crystal & case & functional & remark & atomic magnetic moment of P at a local energy minimum [μB] & nearest-neighbour distance from P at its equilibrium position [angstrom] \\
\hline
interstitial P in amorphous Cu₅₀Zr₅₀ & inserted into the largest voids, then relaxed, average over sites & r²SCAN & a learned potential made the glass & 0 & 2.37 \\